First-principles data

At the PBEsol ΔSCF on r2SCAN+rVV10 geometries level, an N atom (in C3H9AlNO; bonded to 2 H and Al; accepting an H bond from O) of the adsorbed product of the step O-AlMe(OiPr)* + NH3 → O-Al(NH2)(OiPr)* + CH4 (earlier: AlMe2(OiPr) monomer binds at O-H and loses Me as CH4) on (101) surface of α-cristobalite SiO2 with a single-silanol density of 4.9 nm⁻² (coverage = 0.61/nm2) (remark: its lab check passed, but had no case like this; the product may have lower forms) shows a BE(N 1s) relative to E_vac of the surface prior to adsorption (single-line experimental calibration) of 404.07 eV.

At the r2SCAN ΔSCF on r2SCAN+rVV10 geometries level, a surface N atom (bonded to 2 H and Si, and to C of the adsorbate; donating an H bond to N; 0.1 Å above the adsorbate-free surface's top heavy atom) beside intact adsorbed CH2 on β-Si3N4(0001) with 6.0 NH2 and 6.0 NH per nm² (coverage 0.67 per nm²) (remark: its lab check passed, but had no case like this; at best metastable, as a reacted form is lower) shows a BE(N 1s) relative to E_vac of the surface prior to adsorption (single-line experimental calibration) of 404.05 eV, a nitrogen 1s core-electron binding energy shift (ΔCEBE) from the same level in the substrate of 3.63 eV, a ΔBE_initial(N 1s) vs. substrate peak of 2.81 eV and a final-state component of the N 1s CLS (referenced to the substrate line) of 0.82 eV.